Within r2SCAN meta-GGA, Tm5Rh2In4 (Pbam) (remark: 4f levels left out) is found to have a calculated electronic band gap of 0.00 eV. Within r2SCAN meta-GGA, A15 Cr3Ir (non-spin-polarized) is found to have a calculated electronic band gap of 0.00 eV. Measurements on Cr3Ir (Pm-3n) find a band gap of 0 eV (a metal, no gap). I-Cu2MoS4 was studied in HSE06 hybrid DFT, where its calculated electronic band gap equals 1.89 eV. brucite (Mg(OH)2) was studied in HSE06+D3, where its calculated electronic band gap equals 6.56 eV. Bi9In27Te18F (I-4m2) (non-spin-polarized) was studied in r²SCAN+rVV10, where its calculated electronic band gap equals 0.00 eV. pyrite-type ZnSe2 (Pa-3) was studied in DD-RSH-CAM with spin-orbit coupling, where its calculated electronic band gap equals 1.80 eV. Ca3HgTi8F40 (Cm) was studied in PBE0, where its calculated electronic band gap equals 7.18 eV. Within r2SCAN meta-GGA, two-layer pseudowollastonite (CaSiO3) (C2/c) is found to have a calculated electronic band gap of 5.45 eV.